Calculated properties

DFT-r2SCAN predicts that trigonal Hg$_5$BeS$_4$Te$_2$ (space group P3m1) has a formation energy from the elements of -0.24 eV/atom.
r2SCAN+rVV10 gives trigonal ordered MoSe$_{0.25}$Te$_{1.75}$ (space group P3m1) a formation energy from the elements of -0.35 eV/atom.
DFT-HSE06 gives tetragonal AgIr$_8$ (space group I4/mmm) a formation energy from the elements of 0.39 eV/atom.
vdW-DF-C09 predicts that In2GaAlSb4 (space group Amm2) has a formation energy from the elements of -0.07 eV/atom.
DFT-PBEsol predicts that monoclinic SiSeS (space group P2/m) has a formation energy from the elements of -0.27 eV/atom.
DFT (LDA) predicts that orthorhombic VMo$_3$S$_8$ (space group Imm2) (remark: doubtful: it includes the strain energy of another functional's geometry) has a formation energy from the elements of -1.18 eV/atom.
PET-OMAD-S (machine-learned potential) gives hexagonal BiSn$_3$Rh$_6$Sr (space group P$\bar{6}$m2) a formation energy from the elements of -0.40 eV/atom.
PET-MAD-S 1.6 (machine-learned potential) predicts that monoclinic BiSn$_2$Au$_4$Sb (space group P2) has a formation energy from the elements of 0.01 eV/atom.
DFT-r2SCAN gives cubic PdPtMn$_6$ (space group Fm$\bar{3}$m) (remark: doubtful) a formation energy from the elements of -0.19 eV/atom.
DFT (LDA) gives monoclinic C$_6$Br$_6$ (space group P2$_1$/c) (remark: doubtful: it includes the strain energy of another functional's geometry) a formation energy from the elements of 0.06 eV/atom.
DFT (LDA) gives trigonal Mo$_2$C (space group P$\bar{3}$1m) (remark: doubtful: it includes the strain energy of another functional's geometry) a formation energy from the elements of -0.17 eV/atom. Measurements on Mo2C (hexagonal, P63/mmc) find a formation enthalpy of -11 kcal/mol, or -0.159 eV/atom.
r2SCAN+rVV10+SOC gives trigonal Rh$_8$HfCa$_3$ (space group P3m1) a formation energy from the elements of -0.46 eV/atom.